According to ωB97X-D3(BJ), the reactant complex of the gas-phase abstraction Al(CH3CH(CH3)O)(CH3)2 + F → Al(CH3C(CH3)O)(CH3)2 + HF (doublet) has a relative entropy at 298 K and 1 bar (vs. separated reactants) of -122.3 J/(mol K), an aluminum–fluorine interatomic distance for the additional bond joining the reactants of 1.67 Å, a Mayer bond order of the additional Al–F bond between the two reactants of 1.04, a sum of Hirshfeld charges on the atoms of the first reactant of 0.32 e and a summed atomic spin populations Σρ_spin of the reactant 1 fragment of 0.98.
According to ωB97X-D3(BJ), the post-reactive complex for MoOF₄ + Zn(C₂H₅)₂ → MoO(C₂H₅)F₃ + Zn(C₂H₅)F (ligand exchange, gas phase) (singlet) has a relative entropy at 298 K and 1 bar (vs. separated reactants) of -168.5 J/(mol K), a fluorine–zinc interatomic distance for the additional bond joining the reactants of 2.09 Å, a Mayer bond order of the additional F–Zn bond between the two reactants of 0.23 and a sum of Hirshfeld charges on the atoms of the first reactant of -0.32 e.
At the ωB97X-D3(BJ) level, an intermediate minimum on the potential energy surface for the gas-phase ligand exchange Hf(CH₃O)₄ + SiH₂Cl₂ → Hf(CH₃O)₃Cl + SiH₂ClOCH₃ (singlet, with both the old and the new bonds) shows a relative entropy at 298 K and 1 bar (vs. separated reactants) of -179.5 J/(mol K) and a sum of Hirshfeld charges on the atoms of the first reactant of 0.12 e.
At the ωB97X-D3(BJ) level, the product complex of the gas-phase silylation Pt(CH3)2(cod) + Si2Cl6 → Pt(SiCl3)(CH3)(cod) + SiCl3CH3 (singlet; cod: 1,5-cyclooctadiene) shows a relative entropy at 298 K and 1 bar (vs. separated reactants) of -169.4 J/(mol K), a carbon–silicon interatomic distance for the additional bond joining the reactants of 2.94 Å, a Mayer bond order of the additional C–Si bond between the two reactants of 0.12 and a sum of Hirshfeld charges on the atoms of the first reactant of 0.17 e.
According to ωB97X-D3(BJ), the reactant complex of the gas-phase abstraction IrH(PF3)4 + CH3 → Ir(PF3)4 + CH4 (doublet) has a relative entropy at 298 K and 1 bar (vs. separated reactants) of -95.7 J/(mol K), a sum of Hirshfeld charges on the atoms of the first reactant of 0.00 e and a summed atomic spin populations Σρ_spin of the reactant 1 fragment of 0.05.
At the ωB97X-D3(BJ) level, the reactant complex of the gas-phase reaction Hf(MeCp)2(CH3)2 + Si(OH)(CH3)(OSiH3)2 → Hf(OSi(CH3)(OSiH3)2)(MeCp)(CH3)2 + MeCpH (singlet; second reactant: a molecular model of a silanol beside a methyl; surface modeled: a low-k organosilicate; MeCpH: 1-methylcyclopentadiene) shows a relative entropy at 298 K and 1 bar (vs. separated reactants) of -203.7 J/(mol K) and a sum of Hirshfeld charges on the atoms of the first reactant of 0.05 e.
According to ωB97X-D3(BJ), the reactant complex of the gas-phase abstraction Ru(CH3)Cp(CO)2 + CH3 → Ru(CH2)Cp(CO)2 + CH4 (doublet) has a relative entropy at 298 K and 1 bar (vs. separated reactants) of -97.5 J/(mol K), a sum of Hirshfeld charges on the atoms of the first reactant of -0.01 e and a summed atomic spin populations Σρ_spin of the reactant 1 fragment of 0.04.
According to ωB97X-D3(BJ), the reactant complex of the gas-phase abstraction Rh(EtCp)(CO)2 + Br → Rh(cyclo[C(CHCH3)CHCHCHCH])(CO)2 + HBr (doublet) has a relative entropy at 298 K and 1 bar (vs. separated reactants) of -121.3 J/(mol K), a rhodium–bromine interatomic distance for the additional bond joining the reactants of 2.72 Å, a Mayer bond order of the additional Rh–Br bond between the two reactants of 0.69, a sum of Hirshfeld charges on the atoms of the first reactant of 0.42 e and a summed atomic spin populations Σρ_spin of the reactant 1 fragment of 0.71.
At the ωB97X-D3(BJ) level, an intermediate of the gas-phase ligand exchange Ga(C2H5)3 + In(CH3)3 → Ga(C2H5)2(CH3) + In(C2H5)(CH3)2 (singlet, with both the old and the new bonds, off the path) shows a relative entropy at 298 K and 1 bar (vs. separated reactants) of -208.7 J/(mol K), a gallium–indium interatomic distance for the additional bond joining the reactants of 2.71 Å, a Mayer bond order of the additional Ga–In bond between the two reactants of 0.18 and a sum of Hirshfeld charges on the atoms of the first reactant of -0.06 e.
At the ωB97X-D3(BJ) level, the entrance-channel complex of the gas-phase WBr₅ + CH₃CH₂OH → W(CH₃CH₂O)Br₄ + HBr protolysis (doublet) shows a relative entropy at 298 K and 1 bar (vs. separated reactants) of -168.4 J/(mol K), a sum of Hirshfeld charges on the atoms of the first reactant of -0.23 e and a summed atomic spin populations Σρ_spin of the reactant 1 fragment of 1.00.
According to ωB97X-D3(BJ), the product complex of the gas-phase protolysis Ti(N(CH3)2)2Cl2 + HCOOH → Ti(N(CH3)2)(HCOO)Cl2 + HN(CH3)2 (singlet) has a relative entropy at 298 K and 1 bar (vs. separated reactants) of -194.7 J/(mol K) and a sum of Hirshfeld charges on the atoms of the first reactant of 0.08 e.
At the ωB97X-D3(BJ) level, an intermediate minimum on the potential energy surface for the gas-phase ligand exchange ReF₆ + BCl₃ → ReClF₅ + BCl₂F (doublet, with both the old and the new bonds) shows a relative entropy at 298 K and 1 bar (vs. separated reactants) of -165.9 J/(mol K), a sum of Hirshfeld charges on the atoms of the first reactant of 0.04 e and a summed atomic spin populations Σρ_spin of the reactant 1 fragment of 0.99.